| formula | system | theory | result |
|---|---|---|---|
| first transition state in the aqueous oxidation of the Si-Si bond of Si(SiH3)F2-SiH3 (a cluster model of silicon) by peracetic acid with HF | 3 further explicit waters, etchant at 1 mol/L, its parts already together, multistep oxidation; at this point: Si-O forms and H transfer | ωB97M-V/SMD//B3LYP-D4 | Si(central)–Si(leaving) Wiberg index 0.94; intrinsic atomic orbital partial charge on the central silicon atom 1.13 e; IAO atomic charge on the departing Si atom 0.35 e; Si-O WBO (bond being formed) 0.23 |
| intermediate in the aqueous oxidation of the Si-Si bond of SiH2(OH)-SiF3 (a cluster model of silicon) by H2O2 | 3 further explicit waters, etchant at 1 mol/L, multistep oxidation; at this point: with the bond whole | ωB97M-V/SMD//B3LYP-D4 | Si(central)–Si(leaving) Wiberg index 0.86; intrinsic atomic orbital partial charge on the central silicon atom 0.73 e; IAO atomic charge on the departing Si atom 1.62 e |
| first transition state in the aqueous oxidation of the Si-Si bond of Si(SiH3)(NH2)(OH)-SiH3 (a cluster model of silicon with nitrogen) by HO2⁻ | 3 further explicit waters, etchant at 1 mol/L, multistep oxidation; at this point: Si-O forms | ωB97M-V/SMD//B3LYP-D4 | Si(central)–Si(leaving) Wiberg index 0.90; intrinsic atomic orbital partial charge on the central silicon atom 1.05 e; IAO atomic charge on the departing Si atom 0.31 e; Si-O WBO (bond being formed) 0.17 |
| intermediate in the aqueous cleavage of the Si-Si bond of Si(OH)F2-SiH3 (a cluster model of silicon) by OH⁻ | 3 further explicit waters, etchant at 1 mol/L, associative path; at this point: adduct | ωB97M-V/SMD//B3LYP-D4 | Si(central)–Si(leaving) Wiberg index 0.87; intrinsic atomic orbital partial charge on the central silicon atom 1.60 e; IAO atomic charge on the departing Si atom 0.27 e |